| crystal | space group | system | theory | remark | result | experimental value |
|---|---|---|---|---|---|---|
| tetragonal Ti₄O₅(001) slab | I4/m | - | DFT (r2SCAN) | - | F adsorption energy (r2SCAN) -2.407 eV | - |
| orthorhombic Hf₃GeN(130) slab | Cmcm | - | DFT (r2SCAN) | on (130), with the saddle 0.56 eV below the gas | r2SCAN activation energy for NH₃ dissociation from the gas phase 0.00 eV | - |
| rhombohedral Nb₃Mo₃SnSi(101̄1) slab | R3 | - | DFT (r2SCAN) | - | surface energy 2.38 J/m² | - |
| tetragonal Pt₄Ag(121) slab | I4/m | - | DFT (r2SCAN) | - | electron work function 5.46 eV | - |
| SrLa4Si3O13 | P-3 | (01-12) surface | DFT (r2SCAN) | - | surface energy 1.08 J/m² | - |
| cubic Pd₆CuSb | Fm3̄m | - | DFT (r2SCAN) | - | total magnetic moment per atom 0.00 μB per atom | - |
| orthorhombic Rb₂SrBr₄ | Cmce | - | DD-r2SCANH with spin-orbit coupling | - | lowest direct band-to-band transition energy minus band gap in DD-r2SCANH 0.00 eV | - |
| rhombohedral ordered Ga₀.₅Al₀.₅Sb | R3m | - | QSGW | - | smallest direct gap from quasiparticle self-consistent GW 1.38 eV | - |
| tetragonal AgCuSe₂ | P4₂/ncm | - | DFT (r2SCAN) | - | mass density 5.26 g/cm^3; energy relative to the most stable decomposition products 118 meV/atom; atomisation energy per atom 3.00 eV/atom | - |
| orthorhombic strontium tetraborate (SrB₄O₇) | Pmn2₁ | - | DFT (r2SCAN) | - | mass density 4.01 g/cm^3; energy relative to the most stable decomposition products -24 meV/atom; atomisation energy per atom 6.69 eV/atom | density = 4 g/cm³ |
| rhombohedral HfBr | R3̄m | - | DFT (r2SCAN) | - | mass density 8.53 g/cm^3; energy relative to the most stable decomposition products -96 meV/atom; atomisation energy per atom 4.95 eV/atom; total DOS at the Fermi energy 0.12 per eV per atom | - |
| tetragonal Mg₈CrPd₄₀Sb₇ | I4/mmm | - | DFT (r2SCAN) | - | G 47 GPa; elastic modulus 126 GPa | - |